First-principles data

| formula | space group | system | theory | remark | result |
|---|---|---|---|---|---|
| Cu(100) + 1.0 O/nm² (adsorbed on the bare surface) | - | surface unit cell of 1.01 nm² | r²SCAN+rVV10 | from a provisional projection | back-bond strength as mean ICOHP before modification, Cu–Cu bonds that stay intact at surface Cu bonding to 1 added O -0.91 eV; avg. ICOHP (Cu–Cu back bonds, intact), after modification, surface Cu bound to 1 added O -0.79 eV |
| the gas-phase dissociation Ir(OAc) → Ir + OAc | - | - | CCSD(T)//ωB97X-D3(BJ) | not checked against measurements; a ground state's spin is unsure | bond dissociation energy D_0 3.19 eV |
| reaction 3 Rh(acac)3(g) + 2 Si2H6(g) → Rh3Si4(s) + 9 CH3CCH(g) + 9 CH2CO(g) + 3/2 H2(g) + 9 H2O(g) | - | acac: acetylacetonate | r²SCAN+rVV10//rev-vdW-DF2 | this method missed its lab check, putting depositions too far uphill | reaction energy (electronic) 24.33 eV; reaction free energy ΔG(T = 200 °C, pi = 1 bar for each gas) 4.09 eV; reaction free energy ΔG(T = 300 °C, pi = 1 bar for each gas) 0.21 eV; reaction free energy ΔG(T = 400 °C, pi = 1 bar for each gas) -3.62 eV |
| NiSi | Pnma | isolated 3.07 nm thick (100) slab, slab of 48 atomic planes cleaved to leave Si 0.87 Å above the underlying Ni plane on each face, conduction along [010] at 300 K | RPBE on rescaled r²SCAN geometries | not checked against measurements | ballistic conductance per unit width at E − EF = -0.2 eV 20.0 G₀/nm; ballistic conductance per unit width at E − EF = -0.1 eV 19.8 G₀/nm; ballistic conductance per unit width at E − EF = +0.1 eV 19.8 G₀/nm; ballistic conductance per unit width at E − EF = +0.2 eV 18.6 G₀/nm |
| bare (010) surface of α-MoO₃ | - | ligand transfer O* + NbCl5 → O-NbCl4* + Cl*, which hands Cl to a top Mo atom (originally bonded to 6 O), surface unit cell of 1.29 nm² | HSE06-D3(BJ)//r²SCAN+rVV10 | not checked against measurements; other bonds change too; the slab may be too thin | energy of reaction at the most stable site found, referenced to the separated reactants -0.21 eV |
| reaction Ru(dmbd)(CO)3* → Ru(CH3C(CH)C(CH2)CH3)(CO)3* + H* on Ru(0001) precovered with 10.1 H per nm² | - | 1.59 nm² cell, dmbd: 2,3-dimethylbutadiene | rev-vdW-DF2 | this method missed its lab check on clean surfaces' barriers; the search may have missed a lower arrangement of the layer | transition-state energy relative to the adsorbed reactant 0.66 eV; transition-state energy relative to the gas-phase reactant -2.47 eV |
| α-cristobalite SiO₂(101) with a single-silanol density of 4.9 nm⁻² | - | reaction O-SiH3* + NH2 → O-SiH2* + NH3 (hydrogen abstraction by a radical; following O-H* + SiH3(NiPr2) → O-SiH3* + HNiPr2; the grafted Si is bonded to one O of the surface), 1.63 nm² surface cell | transition-state theory on HSE06-D3(BJ)//r²SCAN+rVV10 with a CCSD(T) cluster correction | not checked against measurements; depends by tenths of an eV on whether the radical is hydrogen-bonded; depends on whether the radical takes a hydrogen bond | log10(r/s⁻¹) per free site from the gas at 1 Torr and 100 °C 1.6; log10(r/s⁻¹) per free site from the gas at 1 Torr and 200 °C 1.6; log10(r/s⁻¹) per free site from the gas at 1 Torr and 300 °C 1.7; log10(r/s⁻¹) per free site from the gas at 1 Torr and 400 °C 1.8; base-10 log of the elementary-step rate constant, in s⁻¹, from the adsorbed initial state at 100 °C 5.8; base-10 log of the elementary-step rate constant, in s⁻¹, from the adsorbed initial state at 200 °C 6.9 |
| Al(CH₃)Cl₂ on Al-terminated Al₃Ti(110) | - | - | RPBE//rev-vdW-DF2 | the same calculation in rev-vdW-DF2 missed its lab check | ΔE_ads (negative for stable adsorption) -0.94 eV; ΔE_form (ref. Al(s), CH₄(g), HCl(g), H₂(g)) -2.36 eV |
| an adlayer of SiF on Si-terminated C49-TiSi2(021) (axes a < c < b) | - | 1.36 nm² cell | rev-vdW-DF2 | the surface itself rearranges | φ (coverage 5.9 nm⁻²) 6.00 eV; average net Bader charge on each adsorbate at 5.9 nm^-2 -0.20 e; φ (coverage 7.4 nm⁻²) 6.11 eV; average net Bader charge on each adsorbate at 7.4 nm^-2 -0.17 e; φ (coverage 9.6 nm⁻²) 6.42 eV; average net Bader charge on each adsorbate at 9.6 nm^-2 -0.13 e |
| thermal ALD of Mo on Mo(110) from Mo(PhMe)2, then CH3CH2I, then H2 | - | doses: 10 Pa for 2 s then 100 Pa for 10 s then 100 Pa for 10 s, with 5 s purges | a mean-field microkinetic model on rev-vdW-DF2 (worse than guessing on published processes) | this model missed its lab check; the model has no sink for the precursor's carbon, so any that stays limits growth; no growth of Mo, with solid MoC favoured; that may be false, as this functional puts deposition too far uphill | net GPC (Mo, 100 °C) 0.00 atoms/nm²; net GPC (Mo, 200 °C) 0.00 atoms/nm²; net GPC (Mo, 300 °C) 0.00 atoms/nm²; net GPC (Mo, 400 °C) 0.00 atoms/nm² |
| HfZrO₄ | P2₁ | F substitutional on O, ordered alloy, Wyckoff position 2a, neighbors: 2 Zr + 1 Hf + 1 O, mean distance 2.21 Å | r²SCAN | - | fluorine Bader net charge at a total defect charge of +1 -0.82 e; fluorine Bader net charge at a total defect charge of -1 -0.84 e |
| a-Si₃N₄ with 4.3 NH₂/nm² and 4.3 NH/nm² | - | reaction [C2H3O2]* + TiCl4 → Cl* + [C2H3O2]TiCl3 at a full inhibitor layer of acetic acid (bound by AcOH + NH2* → C2H3O2* + NH3; 4.3 per nm²), 1.16 nm² supercell, gas pressure 10 Pa | transition-state theory on r²SCAN+rVV10 | not checked against measurements; its edge-sharing tetrahedra may be unusually reactive; one patch of a glass that a learned potential made; the slab has a lower form; with estimated vibrations | log10 of the net turnover frequency in s⁻¹ at 150 °C, neglecting competing reactions -8.4; log10 of the net turnover frequency in s⁻¹ at 250 °C, neglecting competing reactions -6.7; log10 of the net turnover frequency in s⁻¹ at 350 °C, neglecting competing reactions -5.7 |
| amorphous InGaZnO₄ quenched at 270 K/ps | - | Zn atom (neighbours O at 1.86, 1.87, 1.94 and 2.34 Å; nearest metal In at 3.03 Å), melt-quench model no. 8, without defects | r²SCAN | not checked against measurements; a learned potential made the glass | initial-state Zn 1s core-level shift (CLS) from the mean Zn binding energy in the defect-free film -0.05 eV |
| amorphous In-Ga-Zn-O (In:Ga:Zn = 2:1:1) | - | O atom (bonded to 1 Ga and 3 Zn; 3.82 Å from the defect) at an O vacancy holding two H (charge +2; as one H on metal and a hydroxyl; the missing O was bonded to 1 In, 1 Ga and 1 Zn; nearest metals Ga at 1.8 Å, Zn at 2.1 Å, In at 2.1 Å, Ga at 3.0 Å and Zn at 3.6 Å) | HSE06 on r²SCAN geometries | such values missed their lab check; a learned potential made the glass; includes a lasting rearrangement of the glass | nuclear quadrupole coupling constant C_Q of ¹⁷O 3.55 MHz |
| reactant complex of the gas-phase insertion Pt(CH3)3Cp + SiH2 → Pt(SiH2CH3)(CH3)2Cp | - | singlet state | ωB97X-D3(BJ) | - | r(Pt–C) of the scissile bond 2.07 Å; Mayer bond order (MBO) of the Pt–C bond cleaved during the reaction 0.96; Pt–Si separation for the bond created by the reaction 2.97 Å; MBO of the Pt–Si bond that forms in the reaction 0.24; Si–C separation for the bond created by the reaction 3.02 Å; MBO of the Si–C bond that forms in the reaction 0.06 |
| fluorinated wurtzite ZnO(10-10), with 11.9 F per nm² | - | ligand transfer F* + Si(CH3)3(NMe2) → NMe2* + SiF(CH3)3, which hands NMe2 to a top Zn atom (originally bonded to 4 F and 1 O), 1.34 nm² cell | r²SCAN+rVV10 | not checked against measurements; includes a rearrangement after desorption; its electronic state is in doubt; the path was followed in a higher electronic state; the surface is metastable, as it has a lower form | reaction energy of the product desorption step -0.35 eV |